First-principles data

Calculations on Zr$_{5}$Hg (No. 123) with r²SCAN (remark: without LO-TO splitting) yield a top zone-centre optical mode of 190 cm⁻¹.

With AM05, we obtain for BaCu$_{2}$In (No. 51) an electronic density of states near the Fermi level (within about 0.4 eV) of 0.572 states/eV per atom.

With OFR2, we obtain for WMoSi$_{2}$C$_{4}$ (No. 156) (+2% uniaxial strain along [0001]) an atomic volume of 11.6 Å³ per atom.

With LDA, we obtain for CdB$_{2}$SiO$_{6}$ (No. 148) an electron band mass of 0.62 m_e.

With LDA, we obtain for Zn$_{2}$SnS$_{4}$ (No. 82) an atomic volume of 20.8 Å³ per atom.

With r²SCAN, we obtain for In2Ga3As4Sb (R3m) (+1% biaxial strain in the (0001) plane) a frequency of the lowest Γ-point optical mode (negative values denote imaginary frequencies) of 31.11 cm⁻¹.

With PET-OMAD-S (machine-learned potential), we obtain for AgIn$_{3}$As$_{2}$Te$_{2}$ (No. 115) an elastic stiffness coefficient c$_{44}$ of 25.34 GPa, a Hill-averaged Poisson ratio of 0.326, a speed of sound (longitudinal, polycrystalline) of 3.501 km/s, a transverse elastic wave velocity in the polycrystal of 1.777 km/s and an elastic Debye temperature θ$_{D}$ of 189.6 K.

Calculations on AlN (Fm-3m) with GGA-PBEsol yield a ΔE$_{f}$ of -1.37 eV atom⁻¹. In experiments on AlN (P63mc), the formation enthalpy is -76.5 kcal/mol (298 K).

Calculations on IrRh (No. 59) with BEEF-vdW yield an electronic density of states near the Fermi level (within about 0.2 eV) of 1.198 states/eV per atom.

Calculations on gamma′-TiCo$_{3}$ (+1.5% biaxial strain in the (001) plane, other dimensions held) with r²SCAN (remark: doubtful) yield a frequency of the lowest Γ-point optical mode (negative values denote imaginary frequencies) of 170.4 cm⁻¹.

With HSE, we obtain for A15 V3Ge (Pm-3n) a calculated band gap of 0.00 eV. When it is measured, the band gap is 0 eV (A15, a metal, no gap).

With r²SCAN, we obtain for CaMgSe2 (P4/mmm) (-1.5% biaxial strain in the (100) plane) a c-axis lattice parameter of 5.650 Å, a mass density of 4.000 g/cm³, a mean nearest-neighbour distance of 2.825 Å, a minimum first-shell coordination distance d$_{min}$ of Ca of 2.825 Å, a longest Ca bond length in the first coordination shell of 2.858 Å and a strain perpendicular to the (100) plane of 0.921 %.

With CHGNet 0.3.0 (machine-learned potential), we obtain for YAgO$_{2}$ (No. 194) (at 8 GPa) an atomic volume of 15.9 Å³ per atom.

With PET-OMAD-S (machine-learned potential), we obtain for cubic SrF$_{2}$ (No. 225) (started as Pnma) a bulk modulus of 74 GPa. In experiments on SrF2 (Fm-3m), the bulk modulus is 74.5 GPa (fluorite, low-temperature limit).

Calculations on Sc$_{3}$PtIn$_{2}$ (No. 123) with HISS yield a calculated band gap of 0.00 eV.

With SevenNet-0 (machine-learned potential), we obtain for TaNbBi$_{2}$O$_{10}$ (No. 38) a frequency of the lowest Γ-point optical mode (negative values denote imaginary frequencies) of 18.87 cm⁻¹.

With MACE-MPA-0 (machine-learned potential), we obtain for LiScAuAl (No. 216) a ΔE$_{f}$ of -0.60 eV atom⁻¹.

With PBEsol on HSE06 bands with spin–orbit coupling, we obtain for ZnSiN$_{2}$ (No. 166) (remark: doubtful) an electron mobility averaged over all directions at room temperature of 135.0 cm² V⁻¹ s⁻¹, an electron mobility perpendicular to the c axis at room temperature of 130.8 cm² V⁻¹ s⁻¹, a c-axis component of the electron mobility tensor at room temperature of 143.4 cm² V⁻¹ s⁻¹, an electron mobility parallel to the applied stress at room temperature of 143.4 cm² V⁻¹ s⁻¹ and a mean electron mobility transverse to the applied stress at room temperature of 130.8 cm² V⁻¹ s⁻¹.

With HSEsol, we obtain for Ta$_{2}$PtAl$_{3}$ (No. 166) an atomic volume of 15.2 Å³ per atom.

With GGA-PBEsol, we obtain for Sr$_{3}$Ga$_{2}$O$_{6}$ (No. 139) an atomic volume of 13.5 Å³ per atom.

With PET-OMat-S (machine-learned potential), we obtain for Mg$_{2}$LaYNi$_{4}$Ga$_{4}$ (No. 12) an atomic volume of 17.5 Å³ per atom.

With GGA-PBEsol, we obtain for NaInO2 (R3m) (remark: without LO-TO splitting) a top zone-centre optical mode of 476 cm⁻¹.

Calculations on Sr$_{2}$AgO$_{2}$Br (No. 166) with r²SCAN yield an atomic volume of 23.2 Å³ per atom.

With r²SCAN, we obtain for ScTiCu$_{4}$GaAl (No. 123) a lattice constant a of 4.276 Å, a c-axis lattice parameter of 6.074 Å, a mass density of 6.634 g/cm³ and a mean nearest-neighbour distance of 2.599 Å.